DFT results

HSE06+D3(BJ) run on SnPtS₃Te (space group P3m1) finished: calculated smallest direct gap = 1.484 eV, isotropic shear modulus μ (Hill approximation) = 28.82 GPa, aggregate Young's modulus Y (VRH) = 72.45 GPa, C11 = 154.4 GPa, C12 = 53.08 GPa, C13 = 32.31 GPa